First-principles data

amorphous InGaZnO4 generated with a cooling rate of 3 K/ps, H atom (neighbours Ga at 1.58 Å (which has 3 O), Zn at 2.04 Å (3 O); nearest O at 2.35 and 2.63 Å) at interstitial H (charge -1; as H on metal; nearest metals Ga at 1.6 Å, Zn at 2.0 Å, Ga at 2.7 Å, Ga at 2.8 Å and Zn at 3.0 Å) / LAK on r2SCAN geometries (remark: such values missed their lab check, which had only other elements; a learned potential made the glass; usually not the lowest form at this charge) / C_Q(²H): 0.082 MHz / quadrupole asymmetry parameter η: 0.09
(-111)-oriented monoclinic HfO2 after surface hydroxylation (2.3 × 10¹⁴ terminal and 2.3 × 10¹⁴ bridging OH groups/cm²), surface Hf atom (bonded to 6 O and H, and to C of the adsorbate; 1.6 Å below the adsorbate-free surface's top heavy atom) beside intact adsorbed ZnEt2, 0.76 nm⁻² coverage / HSE06 ΔSCF on r2SCAN+rVV10 geometries (remark: its lab check passed, but had no case like this; its calibration, in a metal, may not carry over; less sure for a transition metal in a compound) / Hf 4f7/2 core ionization energy (relative to the vacuum level of the surface with no adsorbate, calibrated using one experimental peak): 21.41 eV
SiO2 (amorphous, 4.1 surface OH per nm²), C atom (in a molecule with no bond to the surface; bonded to 3 H and C; one of 6 alike) of intact adsorbed SiH2(NHtBu)2, 0.69 nm⁻² coverage / r2SCAN ΔSCF on r2SCAN+rVV10 geometries (remark: its lab check passed, but had no case like this; one small patch, and a learned potential made the glass; the surface is metastable, as it has a lower form) / C 1s core ionization energy (relative to the vacuum level of the surface with no adsorbate, calibrated using one experimental peak): 289.88 eV